{"formula": "PbCs2GeI6", "sg": "Pmc21", "xc": "revPBE", "remark": "doubtful: it includes the strain energy of another functional's geometry", "ΔEf [eV atom⁻¹]": -0.88}
{"formula": "TiZrSrBaO6", "sg": "F-43m", "xc": "DFT-r2SCAN", "remark": "doubtful: it includes the strain energy of another functional's geometry", "enthalpy of mixing ΔH_mix from the Fm-3m end members Ba2ZrTiO6 and Sr2ZrTiO6 [meV/atom]": 5.353}